Simulation summary

Zn5Te4Se (P3m1)
functional: DFT-r2SCAN
average volume per atom: 27 Å3/atom

1T'-TaTe2 (C2/m)
functional: r²SCAN+D4
mass density: 8.92 g cm⁻³
energy above the lowest-energy combination of other phases: -41 meV per atom
D(EF): 0.35 per eV per atom
experiment: density 9.4 g/cm³

Sc8CN3 (R-3m), compare: mixture
functional: LDA against the same mixture relaxed again
energy above the competing phase assemblage in the local-density approximation: 3 meV per atom

WNi3 (Pmmn)
functional: r²SCAN+rVV10
total magnetic moment per atom: 0.0 Bohr magnetons per atom

Ti3IrO (I4/mcm)
functional: DFT-r2SCAN
average volume per atom: 13 Å3/atom

SrAlSiN3 (P21)
functional: r²SCAN+rVV10, with faces that a learned potential relaxed and DFT didn't
E_form of a 5 nm particle from MLFF-relaxed slabs not re-relaxed in DFT: -1.339 eV/atom

TaNbO4 (I41)
functional: DFT-r2SCAN
rigidity modulus: 92 GPa
elastic modulus (E): 244 GPa

CsVWO6 (Ima2)
functional: DFT-r2SCAN
heat of formation: -2.5 eV/atom

pseudobrookite-type cobalt dititanate
functional: r²SCAN+U
heat of formation: -2.8 eV/atom

(100)-oriented ErAsSe surface (Pnma)
functional: RPBE
DFT-RPBE adsorption energy E_ads of O: 1.07 eV
ΔE_CO* (RPBE): -0.20 eV
RPBE adsorption energy of O relative to that of CO: 1.27 eV

(20-25)-oriented NiRh3Cd2 surface (R-3m), no spin
functional: DFT-r2SCAN
work function φ: 4.5 eV

Sc31VAg32 (Im-3m)
functional: DFT-r2SCAN
largest site-resolved magnetic moment: 2.81 Bohr magnetons
net magnetization: 0.03 T
abs(P(EF)): 0.00 %
energy advantage of parallel spin alignment over the best alternative arrangement: 9 meV per magnetic atom